Calculations on MoCo<sub>2</sub>Al (#123) with PBEsol yield a resistivity ρ at 300 K of 9.7 μΩ-cm.